DFT results

According to rev-vdW-DF2, MoOBrCl3 (P1) (remark: doubtful) has an orientationally averaged effective hole mass (harmonic average) of 2.412 m₀.
According to MN15-L, diyttrium triselenide (P-3m1) (+2.25% shear deformation between [1-100] and [0001]) has an orientationally averaged effective hole mass (harmonic average) of 0.329 m₀ and an optical transition energy (median) of 5.168 eV.
According to DFT (r2SCAN), MgCdZn5O7 (R3m) has an orientationally averaged effective hole mass (harmonic average) of 0.786 m₀.
According to r2SCAN+D3(BJ), ZnO (P3m1) (+3.6% biaxial strain in the (0001) plane, other dimensions held) has an orientationally averaged effective hole mass (harmonic average) of 0.516 m₀. Measurements on unstrained ZnO (wurtzite, P63mc) find a hole mass of 0.59 m_e (single value).
According to DFT (r2SCAN), SrAl2PtO6 (R-3) has an orientationally averaged effective hole mass (harmonic average) of 2.302 m₀ and an optical transition energy (median) of 8.055 eV.
According to r2SCAN-L, β-beryllium monoxide (uniaxial strain ε = -2% along [100]) has an orientationally averaged effective hole mass (harmonic average) of 1.377 m₀, a strain energy per atom of 2.700 meV per atom and a σ_uniaxial (tensile > 0) of -5.540 GPa.
According to DFT (r2SCAN), MgCd2Te3 (Cc) (+1% strain along [010], no Poisson relaxation) has an orientationally averaged effective hole mass (harmonic average) of 0.319 m₀, a strain energy per atom of 0.529 meV per atom and a σ_uniaxial (tensile > 0) of 0.609 GPa.
At the TASK level, KAgO2 (Pmmm) (-1% biaxial strain in the (001) plane) shows an orientationally averaged effective hole mass (harmonic average) of 1.827 m₀.
At the rVV10 level, C18H10Br2O2S2 (P2_1/c) shows an orientationally averaged effective hole mass (harmonic average) of 4.594 m₀.
At the DFT-LDA level, Ag2HgSiS3Se (Cm) (remark: doubtful: the gap is so narrow that the bands may be inverted) shows an orientationally averaged effective hole mass (harmonic average) of 0.904 m₀.
At the GAM level, CdAt2 (P6_3mc) shows an orientationally averaged effective hole mass (harmonic average) of 0.602 m₀.
At the r2SCAN+D4 level, C14H8S2 (P2_1/c) shows an orientationally averaged effective hole mass (harmonic average) of 3.030 m₀.
At the DFT (PBEsol) level, Mg3Hg2SeTe4 (R3m) ((0001)-plane biaxial strain: +2%) shows an orientationally averaged effective hole mass (harmonic average) of 0.118 m₀, a strain energy per atom of 5.671 meV per atom and a ⟨σ_∥⟩ (tension positive) of 1.391 GPa.
At the DFT (r2SCAN) level, ordered MgSe0.8Te0.2 (I4/m) shows an orientationally averaged effective hole mass (harmonic average) of 0.402 m₀.
At the SCAN level, titanium orthosilicate (Cmmm) shows an orientationally averaged effective hole mass (harmonic average) of 1.738 m₀.
At the DFT-LDA level, Li2BaNb2O7 (I4/mmm) shows an orientationally averaged effective hole mass (harmonic average) of 1.384 m₀.
According to GLLB-SC, α-caesium lead triiodide (Pm-3m) has an orientationally averaged effective hole mass (harmonic average) of 0.168 m₀.
At the DFT (r2SCAN) level, Zn3S2Te (P6_3mc) shows an orientationally averaged effective hole mass (harmonic average) of 0.336 m₀.
At the GLLB-SC level, massicot (plumbous oxide) shows an orientationally averaged effective hole mass (harmonic average) of 5.880 m₀.
At the AM05 level, BaPb2Te3 (P-3m1) ((0001)-plane biaxial strain: -1%) shows an orientationally averaged effective hole mass (harmonic average) of 0.265 m₀, a strain energy per atom of 1.227 meV per atom and a ⟨σ_∥⟩ (tension positive) of -0.499 GPa.
At the DFT-LDA level, ordered SrTe0.25Se0.75 (I4/mmm) shows an orientationally averaged effective hole mass (harmonic average) of 0.378 m₀.
According to rVV10, C18H10Cl2O2Te2 (P-1) has an orientationally averaged effective hole mass (harmonic average) of 2.618 m₀.
At the DFT (PBEsol) level, Sc3IrO6 (R-3) (+1% biaxial strain in the (0001) plane, other dimensions held) shows an orientationally averaged effective hole mass (harmonic average) of 2.458 m₀, a strain energy per atom of 2.742 meV per atom and a ⟨σ_∥⟩ (tension positive) of 4.035 GPa.
At the DFT (r2SCAN) level, magnesium germanium nitride (R-3m) shows an orientationally averaged effective hole mass (harmonic average) of 0.685 m₀, an arithmetic mean of the Voigt and Reuss shear moduli of 162.4 GPa, an E_Hill of 386.9 GPa, a single-crystal elastic constant C11 of 484.2 GPa and a single-crystal elastic constant C12 of 119.4 GPa.
At the DFT (r2SCAN) level, Ge4SnSe2Te3 (R-3m) (remark: doubtful: the gap is so narrow that the bands may be inverted) shows an orientationally averaged effective hole mass (harmonic average) of 0.024 m₀.
According to HLE16, CaMg2S3 (C2/m) has an orientationally averaged effective hole mass (harmonic average) of 0.699 m₀.
At the DFT (PBEsol) level, tritantalum pentanitride (Cmcm) (uniaxial strain ε = +1.5% along [001]) shows an orientationally averaged effective hole mass (harmonic average) of 0.522 m₀, a strain energy per atom of 2.720 meV per atom and a σ_uniaxial (tensile > 0) of 4.724 GPa.
At the hybrid DFT (HSE06) level, RbAgF6 (R-3m) (remark: doubtful) shows an orientationally averaged effective hole mass (harmonic average) of 4.848 m₀.
According to rVV10, C7H4BrNSe (P21) (remark: doubtful) has an orientationally averaged effective hole mass (harmonic average) of 5.074 m₀.
At the WC level, Cs2H2SSe (P-1) (remark: doubtful) shows an orientationally averaged effective hole mass (harmonic average) of 0.997 m₀.
According to DFT (r2SCAN), Cs4Pb4I3Cl9 (Pm) ((100)-plane biaxial strain: +1%) has an orientationally averaged effective hole mass (harmonic average) of 1.830 m₀, a strain energy per atom of 0.331 meV per atom and a ⟨σ_∥⟩ (tension positive) of 0.198 GPa.
According to r2SCAN+D3(BJ), C16H12N2O8PtS4 (P-1) (at 8 GPa) (remark: doubtful) has an orientationally averaged effective hole mass (harmonic average) of 5.753 m₀.